Simulation summary

Q: What does DFT-PBEsol give for interstitial Mg in rutile SnO2 [P42/mnm] (in the lowest form on its migration path) (remark: not checked against measurements)?
A: The min eig(P_ij), elastic dipole tensor, q = +2, E_F − E_VBM = 0 (positive for expansion) is 3.0 eV, the middle of the three eigenvalues of the elastic dipole P, charge state q = +2, Fermi level pinned at the VBM, P > 0 for expansion is 7.5 eV and the largest principal elastic dipole component, q = +2, Fermi level referenced to and set at the VBM (positive sign for lattice dilation) is 14.6 eV.

Task: estimate the DFT-r2SCAN result for a nearest-neighbor C_i–B_C pair in 4H-silicon carbide (most favourable atomic arrangement for each defect charge) (remark: not checked against measurements).
Answer: min eig(P_ij), elastic dipole tensor, q = -1, E_F − E_VBM = 0 (positive for expansion) 15.6 eV, middle of the three eigenvalues of the elastic dipole P, charge state q = -1, Fermi level pinned at the VBM, P > 0 for expansion 21.9 eV and largest principal elastic dipole component, q = -1, Fermi level referenced to and set at the VBM (positive sign for lattice dilation) 28.1 eV

Q: What does DD-r²SCAN give for a P_O center in IGZO (InGaZnO4) [P2/m, no. 10] (cation-ordered structure, lowest-energy configuration for each charge state) (remark: not checked against measurements)?
A: The min eig(P_ij), elastic dipole tensor, q = -1, E_F − E_VBM = 0 (positive for expansion) is 18.9 eV, the middle of the three eigenvalues of the elastic dipole P, charge state q = -1, Fermi level pinned at the VBM, P > 0 for expansion is 20.2 eV and the largest principal elastic dipole component, q = -1, Fermi level referenced to and set at the VBM (positive sign for lattice dilation) is 20.7 eV.

Q: What does DFT-r2SCAN give for a nearest-neighbor Va_O–Va_O pair in hafnium oxide (HfO2) [Pca21, no. 29] (most favourable atomic arrangement for each defect charge) (remark: the pair may not be bound; a doubtful electronic state; not checked against measurements)?
A: The min eig(P_ij), elastic dipole tensor, q = +2, E_F − E_VBM = 0 (positive for expansion) is -3.0 eV, the middle of the three eigenvalues of the elastic dipole P, charge state q = +2, Fermi level pinned at the VBM, P > 0 for expansion is -1.2 eV and the largest principal elastic dipole component, q = +2, Fermi level referenced to and set at the VBM (positive sign for lattice dilation) is 1.0 eV.

Q: What does DFT-r2SCAN give for Fe on Zr's site in monoclinic ZrO2 [P21/c] (in its lowest form at each charge) (remark: the supercell may bias an open shell's anisotropy; not checked against measurements)?
A: The min eig(P_ij), elastic dipole tensor, q = -2, E_F − E_VBM = 0 (positive for expansion) is -1.8 eV, the middle of the three eigenvalues of the elastic dipole P, charge state q = -2, Fermi level pinned at the VBM, P > 0 for expansion is -0.2 eV and the largest principal elastic dipole component, q = -2, Fermi level referenced to and set at the VBM (positive sign for lattice dilation) is 7.7 eV.

Q: What does HSEsol give for C on Si's site next to interstitial Cu in alpha-quartz SiO2 [P3221] (in its lowest form at each charge) (remark: the supercell may bias an open shell's anisotropy; not checked against measurements)?
A: The lowest principal elastic dipole moment at charge 0 (positive sign: defect expands the lattice) is -3.7 eV, the second-largest principal component of the elastic dipole tensor for charge state 0 (positive if the defect expands the lattice) is 7.5 eV and the highest principal component of the elastic dipole tensor, P_max (charge state 0, positive for expansion of the host) is 11.0 eV.

Q: What does DFT-r2SCAN give for a nearest-neighbor Va_Al–La_Al pair in wurtzite aluminum nitride [P63mc, no. 186] (in the lowest-energy configuration along its migration path) (remark: not checked against measurements)?
A: The min eig(P_ij), elastic dipole tensor, q = -3, E_F − E_VBM = 0 (positive for expansion) is -0.5 eV, the middle of the three eigenvalues of the elastic dipole P, charge state q = -3, Fermi level pinned at the VBM, P > 0 for expansion is 39.9 eV and the largest principal elastic dipole component, q = -3, Fermi level referenced to and set at the VBM (positive sign for lattice dilation) is 43.6 eV.

Q: What does DFT-HSE06 give for a Bi_Ga center in monoclinic gallium oxide (most favourable atomic arrangement for each defect charge) (remark: not checked against measurements)?
A: The min eig(P_ij), elastic dipole tensor, q = +2, E_F − E_VBM = 0 (positive for expansion) is 9.6 eV, the middle of the three eigenvalues of the elastic dipole P, charge state q = +2, Fermi level pinned at the VBM, P > 0 for expansion is 13.1 eV and the largest principal elastic dipole component, q = +2, Fermi level referenced to and set at the VBM (positive sign for lattice dilation) is 14.3 eV.